DFT (r2SCAN) predicts that LaMn₂AsN₂ (P2₁/m) has an EFG tensor eigenvalue V_zz for La of 12.2 ×10²¹ V/m², a La quadrupolar asymmetry parameter η_Q of 0.90, a magnitude of the La quadrupole coupling constant of 60.6 MHz, a highest La NQR frequency of 11.8 MHz, an EFG tensor eigenvalue V_zz for Mn of -4.35 ×10²¹ V/m² and a Mn quadrupolar asymmetry parameter η_Q of 0.98.

r2SCAN+U predicts that ZnMnO₂ (I-42d) has an EFG tensor eigenvalue V_zz for Zn of -0.30 ×10²¹ V/m², a Zn quadrupolar asymmetry parameter η_Q of 0.00, a magnitude of the Zn quadrupole coupling constant of 0.880 MHz, a highest Zn NQR frequency of 0.264 MHz, an EFG tensor eigenvalue V_zz for Mn of 1.02 ×10²¹ V/m² and a Mn quadrupolar asymmetry parameter η_Q of 0.00.

r2SCAN+rVV10 predicts that C₁₈H₁₈OSi (P2₁) has an EFG tensor eigenvalue V_zz for Si of -1.19 ×10²¹ V/m², a Si quadrupolar asymmetry parameter η_Q of 0.54, an EFG tensor eigenvalue V_zz for O of 17.1 ×10²¹ V/m², an O quadrupolar asymmetry parameter η_Q of 0.70, a magnitude of the O quadrupole coupling constant of 10.6 MHz and a highest O NQR frequency of 2.95 MHz.

DFT (r2SCAN) gives Ca4RhAg (C2/c) an EFG tensor eigenvalue V_zz for Rh of -10.3 ×10²¹ V/m², a Rh quadrupolar asymmetry parameter η_Q of 0.22, an EFG tensor eigenvalue V_zz for Ag of 3.55 ×10²¹ V/m² and an Ag quadrupolar asymmetry parameter η_Q of 0.56.

DFT (r2SCAN) predicts that AgF3 (Pnma) has an EFG tensor eigenvalue V_zz for Ag of -0.57 ×10²¹ V/m² and an Ag quadrupolar asymmetry parameter η_Q of 0.27.

DFT (r2SCAN) predicts that BaReF₈ (P4/nmm) has an EFG tensor eigenvalue V_zz for Ba of 8.26 ×10²¹ V/m², a Ba quadrupolar asymmetry parameter η_Q of 0.00, a magnitude of the Ba quadrupole coupling constant of 47.1 MHz, a highest Ba NQR frequency of 23.6 MHz, an EFG tensor eigenvalue V_zz for Re of -19.5 ×10²¹ V/m² and a Re quadrupolar asymmetry parameter η_Q of 0.00.

DFT (r2SCAN) gives CsTlZrF₆ (P312) an EFG tensor eigenvalue V_zz for Zr of 3.06 ×10²¹ V/m², a Zr quadrupolar asymmetry parameter η_Q of 0.00, a magnitude of the Zr quadrupole coupling constant of 13.0 MHz, a highest Zr NQR frequency of 3.91 MHz, an EFG tensor eigenvalue V_zz for F of 2.01 ×10²¹ V/m² and a F quadrupolar asymmetry parameter η_Q of 0.62.

DFT (r2SCAN) gives Sr₂MgPt₃Si₄ (P-4m2) an EFG tensor eigenvalue V_zz for Sr of 2.74 ×10²¹ V/m², a Sr quadrupolar asymmetry parameter η_Q of 0.53, a magnitude of the Sr quadrupole coupling constant of 20.2 MHz, a highest Sr NQR frequency of 3.29 MHz, an EFG tensor eigenvalue V_zz for Mg of -0.27 ×10²¹ V/m² and a Mg quadrupolar asymmetry parameter η_Q of 0.00.

DFT (r2SCAN) predicts that Ag6CuSe4 (I-42m) has an EFG tensor eigenvalue V_zz for Cu of -0.06 ×10²¹ V/m², a Cu quadrupolar asymmetry parameter η_Q of 0.00, a magnitude of the Cu quadrupole coupling constant of 0.298 MHz, a highest Cu NQR frequency of 0.149 MHz, an EFG tensor eigenvalue V_zz for Se of -9.62 ×10²¹ V/m² and a Se quadrupolar asymmetry parameter η_Q of 0.21.

r2SCAN+U gives CoTiF6 (R-3) an EFG tensor eigenvalue V_zz for Co of 9.03 ×10²¹ V/m², a Co quadrupolar asymmetry parameter η_Q of 0.00, a magnitude of the Co quadrupole coupling constant of 91.7 MHz, a highest Co NQR frequency of 19.7 MHz, an EFG tensor eigenvalue V_zz for Ti of -0.26 ×10²¹ V/m² and a Ti quadrupolar asymmetry parameter η_Q of 0.03.

r2SCAN+U gives CaMo₂O₄ (Fd-3m) an EFG tensor eigenvalue V_zz for Ca of -1.48 ×10²¹ V/m², a Ca quadrupolar asymmetry parameter η_Q of 0.53, a magnitude of the Ca quadrupole coupling constant of 1.46 MHz, a highest Ca NQR frequency of 0.305 MHz, an EFG tensor eigenvalue V_zz for Mo of -3.97 ×10²¹ V/m² and a Mo quadrupolar asymmetry parameter η_Q of 0.30.

DFT (r2SCAN) gives La₅Ge₃S (P6₃/mcm) an EFG tensor eigenvalue V_zz for Ge of 7.11 ×10²¹ V/m², a Ge quadrupolar asymmetry parameter η_Q of 0.06, a magnitude of the Ge quadrupole coupling constant of 33.7 MHz, a highest Ge NQR frequency of 5.62 MHz, an EFG tensor eigenvalue V_zz for S of -0.45 ×10²¹ V/m² and a S quadrupolar asymmetry parameter η_Q of 0.00.

DFT (r2SCAN) predicts that ScNi2Pt (P4/mmm) has an EFG tensor eigenvalue V_zz for Sc of 1.33 ×10²¹ V/m², a Sc quadrupolar asymmetry parameter η_Q of 0.00, a magnitude of the Sc quadrupole coupling constant of 7.10 MHz, a highest Sc NQR frequency of 1.52 MHz, an EFG tensor eigenvalue V_zz for Ni of -0.83 ×10²¹ V/m² and a Ni quadrupolar asymmetry parameter η_Q of 0.89.

r2SCAN+rVV10 predicts that TeAt₃ (C2/m) has an EFG tensor eigenvalue V_zz for Te of -29.5 ×10²¹ V/m² and a Te quadrupolar asymmetry parameter η_Q of 0.62.

DFT (r2SCAN) predicts that Hf5Sn3Ge (P63/mcm) has an EFG tensor eigenvalue V_zz for Sn of -8.31 ×10²¹ V/m², a Sn quadrupolar asymmetry parameter η_Q of 0.89, an EFG tensor eigenvalue V_zz for Ge of 11.6 ×10²¹ V/m², a Ge quadrupolar asymmetry parameter η_Q of 0.00, a magnitude of the Ge quadrupole coupling constant of 54.7 MHz and a highest Ge NQR frequency of 9.12 MHz.

DFT (r2SCAN) gives ScPtP (P-6m2) an EFG tensor eigenvalue V_zz for Sc of 0.57 ×10²¹ V/m², a Sc quadrupolar asymmetry parameter η_Q of 0.00, a magnitude of the Sc quadrupole coupling constant of 3.04 MHz, a highest Sc NQR frequency of 0.652 MHz, an EFG tensor eigenvalue V_zz for P of -3.01 ×10²¹ V/m² and a P quadrupolar asymmetry parameter η_Q of 0.00.

r2SCAN+rVV10 predicts that Rb₂CuCl₃ (Pnma) has an EFG tensor eigenvalue V_zz for Cu of 2.04 ×10²¹ V/m², a Cu quadrupolar asymmetry parameter η_Q of 0.94, a magnitude of the Cu quadrupole coupling constant of 10.9 MHz and a highest Cu NQR frequency of 6.18 MHz.

DFT (r2SCAN) predicts that LaScNi10 (Pmmm) has an EFG tensor eigenvalue V_zz for La of 6.71 ×10²¹ V/m², a La quadrupolar asymmetry parameter η_Q of 0.37, a magnitude of the La quadrupole coupling constant of 33.4 MHz, a highest La NQR frequency of 7.06 MHz, an EFG tensor eigenvalue V_zz for Sc of 3.95 ×10²¹ V/m² and a Sc quadrupolar asymmetry parameter η_Q of 0.11.

DFT (r2SCAN) gives LaCu6In6 (Immm) an EFG tensor eigenvalue V_zz for La of -2.69 ×10²¹ V/m², a La quadrupolar asymmetry parameter η_Q of 0.59, a magnitude of the La quadrupole coupling constant of 13.4 MHz and a highest La NQR frequency of 2.76 MHz.

DFT (r2SCAN) gives Nb₄Zn (Fmmm) an EFG tensor eigenvalue V_zz for Zn of -5.96 ×10²¹ V/m², a Zn quadrupolar asymmetry parameter η_Q of 0.41, a magnitude of the Zn quadrupole coupling constant of 17.6 MHz and a highest Zn NQR frequency of 5.11 MHz.

DFT (r2SCAN) predicts that Sr2Cu3O5 (Cmmm) has an EFG tensor eigenvalue V_zz for Sr of -5.25 ×10²¹ V/m², a Sr quadrupolar asymmetry parameter η_Q of 0.02, a magnitude of the Sr quadrupole coupling constant of 38.7 MHz and a highest Sr NQR frequency of 6.46 MHz.

DFT (r2SCAN) predicts that SrAuIn₆ (P4/mmm) has an EFG tensor eigenvalue V_zz for Sr of 2.25 ×10²¹ V/m², a Sr quadrupolar asymmetry parameter η_Q of 0.00, a magnitude of the Sr quadrupole coupling constant of 16.6 MHz and a highest Sr NQR frequency of 2.77 MHz.

DFT (r2SCAN) predicts that Zr₂Ti₂Co (C2/m) has an EFG tensor eigenvalue V_zz for Co of 5.86 ×10²¹ V/m², a Co quadrupolar asymmetry parameter η_Q of 0.98, a magnitude of the Co quadrupole coupling constant of 59.5 MHz and a highest Co NQR frequency of 11.4 MHz.

r2SCAN+rVV10 predicts that PbLaAgTe₃ (P2₁/m) has an EFG tensor eigenvalue V_zz for Ag of 1.87 ×10²¹ V/m², an Ag quadrupolar asymmetry parameter η_Q of 0.48, an EFG tensor eigenvalue V_zz for Pb of -11.8 ×10²¹ V/m², a Pb quadrupolar asymmetry parameter η_Q of 0.21, an EFG tensor eigenvalue V_zz for La of -5.56 ×10²¹ V/m² and a La quadrupolar asymmetry parameter η_Q of 0.20.

r2SCAN+rVV10 gives C₁₂H₁₁HgI₂N₉O (P-1) an EFG tensor eigenvalue V_zz for O of -14.4 ×10²¹ V/m², an O quadrupolar asymmetry parameter η_Q of 0.81, a magnitude of the O quadrupole coupling constant of 8.92 MHz and a highest O NQR frequency of 2.43 MHz.

DFT (r2SCAN) gives Rb₂Ca₂(SO₄)₃ (P2₁3) an EFG tensor eigenvalue V_zz for S of 0.35 ×10²¹ V/m², a S quadrupolar asymmetry parameter η_Q of 0.83, a magnitude of the S quadrupole coupling constant of 0.586 MHz and a highest S NQR frequency of 0.325 MHz.

DFT (r2SCAN) predicts that BaPt2Sb2 (P21/m) has an EFG tensor eigenvalue V_zz for Ba of 2.82 ×10²¹ V/m², a Ba quadrupolar asymmetry parameter η_Q of 0.77, a magnitude of the Ba quadrupole coupling constant of 16.1 MHz and a highest Ba NQR frequency of 8.81 MHz.

r2SCAN+rVV10 predicts that KPbSb (P6₃mc) has an EFG tensor eigenvalue V_zz for K of -0.37 ×10²¹ V/m², a K quadrupolar asymmetry parameter η_Q of 0.00, a magnitude of the K quadrupole coupling constant of 0.544 MHz, a highest K NQR frequency of 0.272 MHz, an EFG tensor eigenvalue V_zz for Pb of -19.2 ×10²¹ V/m² and a Pb quadrupolar asymmetry parameter η_Q of 0.00.

DFT (r2SCAN) predicts that LaAgAu (P-6m2) has an EFG tensor eigenvalue V_zz for La of 3.92 ×10²¹ V/m², a La quadrupolar asymmetry parameter η_Q of 0.00, a magnitude of the La quadrupole coupling constant of 19.5 MHz, a highest La NQR frequency of 4.19 MHz, an EFG tensor eigenvalue V_zz for Ag of 13.6 ×10²¹ V/m² and an Ag quadrupolar asymmetry parameter η_Q of 0.00.

DFT (r2SCAN) predicts that HfTiRuRh (P4mm) has an EFG tensor eigenvalue V_zz for Rh of -1.82 ×10²¹ V/m² and a Rh quadrupolar asymmetry parameter η_Q of 0.00.

r2SCAN+rVV10 gives Sr2Sc2Bi2As (I4/mmm) an EFG tensor eigenvalue V_zz for As of 6.76 ×10²¹ V/m², an As quadrupolar asymmetry parameter η_Q of 0.00, a magnitude of the As quadrupole coupling constant of 50.8 MHz and a highest As NQR frequency of 25.4 MHz.

DFT (r2SCAN) gives Mg4Ag3 (R-3) an EFG tensor eigenvalue V_zz for Ag of 0.57 ×10²¹ V/m² and an Ag quadrupolar asymmetry parameter η_Q of 0.89.